Calculated properties

crystal & space group & functional & remark & formation energy referenced to the I-43d phases of La$_{4}$Pb$_{3}$ and La$_{4}$Sn$_{3}$ [meV/atom] \\
\hline
tetragonal La-Sn-Pb compound La$_{4}$Sn$_{2}$Pb & I-42d & SCAN & doubtful: it includes the strain energy of another functional's geometry & 0.012 \\